Computed values

crystal  symmetry  case  method  remark  result
Hg2Zn3Se3Te2  Cm  Mg_Zn center (site 1 of 3), 1 of 9 replaced  r²SCAN+rVV10  -  calculated widest gap near the Fermi level 0.400 eV; calculated gap between filled and empty levels 0.400 eV
PtZn3  Pm-3m  Co substituting for Pt, 1 in 8  r²SCAN  -  density of states within about 0.4 eV of the Fermi level 0.338 states/eV per atom
Ti12AgZn3  P4/mmm  Sn_Zn center (site 2 of 2), 1 of 6 replaced  r²SCAN+SOC  doubtful: it includes the strain energy of another functional's geometry  substitution energy -0.9 eV
HfZr2S6  -  Sb_Hf center in a sheet, 1 of 4 replaced  PBEsol  -  calculated widest gap near the Fermi level 0.834 eV; calculated gap between filled and empty levels 0.000 eV
WPd5Cu4(110) surface  P4/mmm  slab thickness = 3.9 Å  HSE06  -  work function 4.7 eV
PtNi3Al4  I4/mmm  -  TASK  -  density of states within about 0.4 eV of the Fermi level 0.387 states/eV per atom
LiBa3Nb2O9  P-3m1  neutral Li_Nb center, supercell size: 30 atoms  r²SCAN  -  density of states within about 0.4 eV of the Fermi level 0.884 states/eV per atom
Fe3Al5(110) surface  P4/mmm  slab thickness = 6.2 Å  PBEsol+DMFT  -  largest lasting moment of a d shell in the paramagnet 1.449 μB; largest instantaneous moment of a d shell 2.100 μB; mass enhancement of the quasiparticles 2.646
Pb4SnS5(100) surface  I4/m  slab thickness = 13.9 Å  LDA  doubtful: the gap is so narrow that the bands may be crossed or inverted  calculated smallest direct gap 0.142 eV
YNi2Zn4(001) surface  P42/mnm  slab thickness = 4.0 Å  MACE-MPA-0 (machine-learned potential)  -  surface energy 1.2 J/m²
NpAsS(100) surface  P4/nmm  slab thickness = 5.7 Å  PBEsol+SOC  doubtful: differences from other cells or methods may come from unequal k-meshes, smearings or other settings  surface energy 1.3 J/m²
Mg3Al2Pb10S15  Cm  dopants far apart  HSE06  doubtful  calculated gap between filled and empty levels 0.255 eV
Mg3ZnO4  Imm2  Cd substituting for Zn, 1 in 4  r²SCAN  -  lattice constant a 3.510 Å; lattice constant b 17.05 Å; lattice constant c 6.064 Å; mean distance from the doped site to its 5 nearest neighbours 2.193 Å; change in volume per atom 2.500 %
ScZrN2  R-3m  (11-20) surface, 6.4 Å film  PET-OMAD-S (machine-learned potential)  -  surface energy 2.9 J/m²
Hf8C4N  R-3m  -  r²SCAN+SOC  doubtful: the average over energy may be far from the value at the Fermi level itself, and can even change the other way  density of states within about 0.4 eV of the Fermi level 0.342 states/eV per atom
MnS2 (manganese disulfide)  -  atomically thin sheet  mBEEF  -  electron affinity 5.6 eV
SrCaNiZn  R3m  -  MACE-MPA-0 (machine-learned potential)  -  volume 30 Å³ per atom
Au3In4Bi3  P3m1  Cu substituting for Au (next to 3 Au and 4 In), 1 in 9  r²SCAN+D3(BJ)-ATM  -  density of states within about 0.4 eV of the Fermi level 0.393 states/eV per atom
AuSn5P4(001) surface  I4/mmm  slab thickness = 13.8 Å  PBEsol  -  work function 4.1 eV
K2PbHgCl6  R3  Ba_K center (site 2 of 2), 1 of 6 replaced  LDA  doubtful: it includes the strain energy of another functional's geometry  substitution energy -1.4 eV
L12 TmAl3(111) surface  -  slab thickness = 4.8 Å  r²SCAN  doubtful  net magnetic moment 0.4 μB per atom
ZnRe2O8 (zinc perrhenate)  P-3m1  atomically thin sheet, 1 ML  LDA  doubtful: it includes the strain energy of another functional's geometry  formation energy -1.9 eV per atom
M'-type ytterbium tantalate(010) surface  -  slab thickness = 5.3 Å  HSE06  doubtful: it includes the strain energy of another functional's geometry  surface energy 0.6 J/m²
SnGe3Si  Imm2  neutral Si vacancy (site 1 of 2), 30-atom cell, from the pure elements  PBEsol  -  formation energy 2.6 eV